[EV93] ordered CaSn0.5Ge0.5Te2 (P2/m, No. 10): theoretical widest band gap in the vicinity of the Fermi level = 1.295 eV, theoretical HOMO-LUMO gap = 1.295 eV
[HISS] Hf2ZrSnSe8 (P3m1, No. 156), point defect Al_Sn, 1 out of 4: theoretical widest band gap in the vicinity of the Fermi level = 1.059 eV, theoretical HOMO-LUMO gap = 0.000 eV, maximum local spin moment = 0.179 Bohr magnetons